DFT results

formula; symmetry; functional; Eg (r2SCAN, no SOC) [eV]; measured
BaBiGaO4; P21/m; r2SCAN meta-GGA; 3.34; -
lithium guanidinate; P21/c; r2SCAN meta-GGA; 4.86; -
ZnPtCl6; C2; r2SCAN meta-GGA; 2.09; -
BeSnSb2; I-42d; r2SCAN meta-GGA; 0.26; -
Cs2NaInH6; Fm-3m; r2SCAN meta-GGA; 1.77; -
NaTl(BH4)2; R-3m; r2SCAN meta-GGA; 4.40; -
CsRb2Cl3; Immm; r2SCAN meta-GGA; 5.55; -
NaLi3Pb2O6; C2/m; r2SCAN meta-GGA; 2.03; -
Rb2CuTaSe4; Fddd; r2SCAN meta-GGA; 2.25; -
TlYI4; C2/m; r2SCAN meta-GGA; 2.02; -
BaTh(PO4)2; C2/c; r2SCAN meta-GGA; 5.83; -
HgN2F2; C2/m; r2SCAN meta-GGA; 2.55; -
RaAt2; Fm-3m; r2SCAN meta-GGA; 3.19; -
Sr2SnTe3; Immm; r2SCAN meta-GGA; 1.37; -
BaGa2Ge2O8; P21/c; r2SCAN meta-GGA; 4.12; -
Cs6H2Br3Cl; C2/m; r2SCAN meta-GGA; 3.76; -
SrBiGaO4; Cmcm; r2SCAN meta-GGA; 2.31; -
Ca6Si2NH; P21/c; r2SCAN meta-GGA; 1.04; -
CsCu2Br2Cl; Cmcm; r2SCAN meta-GGA; 2.01; -
Ca3Sn2; P43212; r2SCAN meta-GGA; 0.44; -
Ba2TeS4; P21/m; r2SCAN meta-GGA; 1.75; -
Ag3(PF6)F2; C222; r2SCAN meta-GGA; 1.85; -
Ag4SCl2; P21/m; r2SCAN meta-GGA; 0.99; -
alpha-PbO2-type germania; -; r2SCAN meta-GGA; 2.81; GeO2 (rutile, P42/mnm): band gap = 4.68 eV